First-principles data

Formula, Space group, Functional, Remark, Mixing energy relative to BaPbO₃ and SrPbO₃ in the Imma structure [meV atom⁻¹]
ordered Ba₀.₅Sr₀.₅PbO₃, Imm2, LAK, doubtful: the cell and its end members may not have kept one structure, 5.392